Within ωB97M-V//r2SCAN+rVV10 with a CCSD(T) cluster correction, the reaction O-H* + O-SiMe2(NMe2)* → (O)2SiMe2* + HNMe2 (later ligand exchange; following O-H* + SiMe2(NMe2)2 → O-SiMe2(NMe2)* + HNMe2; the grafted Si is bonded to one O of the surface) on a-SiO2 surface, OH coverage 4.1 nm⁻² (lateral cell area of 1.45 nm²) (remark: r2SCAN+rVV10 missed its lab check on barriers; a lower path may exist; one patch of a glass that a learned potential made) is found to have a forward activation energy of 0.84 eV and a reverse activation energy from the adsorbed products of 1.02 eV.